Calculated properties

compound & symmetry & system & method & remark & result \\
\hline
ZrIrSi (zirconium iridium silicide) & - & (100)-cut slab, about 13 Å thick, with Ge for the outermost Si & HSE & - & calculated band gap 0.00 eV \\
HfTiS2Se2 & P2/m & sheet, 1 layer & r²SCAN+D3(BJ) & - & mean distance to the nearest neighbour 2.505 Å; height between the outermost atoms 3.203 Å; lattice constant a 3.587 Å; lattice constant b 6.205 Å \\
intermetallic Mg12AuIn3 & P4/mmm & Tl_In (site 1 of 2), 1 in 6 & r²SCAN+SOC & - & substitution energy 0.17 eV \\
CePd2Si2 (cerium palladium silicide) & - & (100)-cut slab, about 8 Å thick, with Sr for the outermost Ce & GGA-PBEsol & - & work function 3.74 eV \\
Al3InGe4O14 & R-3m & - & HSE & doubtful: the cell and its end members may not have kept one structure & energy of mixing from In2Ge2O7 and Al2Ge2O7 in the Fd-3m structure -0.789 meV/atom \\
intermetallic Zr2FeRuCo8 & P-4m2 & - & MACE-MPA-0 (machine-learned potential) & - & energy of mixing from ZrFeCo4 and ZrRuCo4 in the F-43m structure 5.724 meV/atom \\
intermetallic Hf5Zn3 & P4/mmm & - & GGA-PBEsol & - & formation energy -0.19 eV per atom \\
Mn3Co2Pt2Ni5 & Pm & neutral Mn vacancy (next to 2 Co, 9 Ni and 1 Pt), 24-atom cell & r²SCAN & - & mean outward shift of the defect site's first shell of neighbours -0.045 Å; largest shift of a host atom 0.097 Å \\
Re3SnS4Te4 & R3m & As_Te (next to 2 Re and 1 Sn), 1 in 16 & HSE & - & density of states within about 0.4 eV of the Fermi level 0.311 states/eV per atom \\
MnCoSe2 (manganese cobalt selenide) & P-4m2 & ultrathin sheet, 4 layers & rVV10 & doubtful & work function 4.42 eV \\
intermetallic HfCo4Ag & F-43m & Rh_Co, 1 in 16 & HISS & doubtful & net spin moment of the cell 26.4 μB \\
A15 Nb3Sn & - & - & r²SCAN & - & density of states within about 0.4 eV of the Fermi level 1.083 states/eV per atom \\